| Formula | Symmetry | System | Functional | Remark | Result |
|---|---|---|---|---|---|
| GaIn2As2Sb | P3m1 | substitutional Si on the As site (next to 4 In), 1-in-8 replacement | GGA-PBE | - | substitution energy 1.11 eV |
| Sn4Se3S5 | - | sheet | GGA-PBE | - | avg. NN distance rNN 2.636 Å; vertical height h between the lowest and highest atoms 3.274 Å; lattice parameter a 7.528 Å; unit-cell edge length b 13.02 Å; avg. distance from Se to its 3 NNs 2.721 Å; avg. distance from S to its 3 NNs 2.613 Å |
| Fe3AlLa4O12 | Im-3m | - | PET-OMat-S (machine-learned potential) | - | polycrystalline shear modulus in the Voigt-Reuss-Hill approximation 94.99 GPa; polycrystalline Young's modulus (Hill) 203.1 GPa; max. Γ phonon freq. (computed cell) 687.0 cm⁻¹; Poisson's ratio (Voigt–Reuss–Hill average) 0.069; longitudinal sound velocity vl (polycrystalline) 5.596 km/s; polycrystalline shear wave velocity 3.807 km/s |
| Hf2ZrSe6 | C2/m | sheet, 2 layers | GLLB-SC | - | calculated electronic band gap 1.03 eV |
| AlCuTi2 | Pmmm | - | EAM (force field) | doubtful: it relaxed to a cell whose proportions differ from the given one's by over 8% | bulk modulus 102 GPa |
| InTe | P-6m2 | sheet, 1 layer | HSE06+D3(BJ) | - | EA 3.53 eV |
| InAlCO | P3m1 | (11-20) facet, 6.9 Å thin film | MACE-MPA-0 (machine-learned potential) | - | surface energy 0.39 J/m² |
| Cs2Te3 | Cmc2_1 | - | revTPSS | doubtful: it includes the strain energy of another functional's geometry | formation energy from the elements -0.82 eV/atom |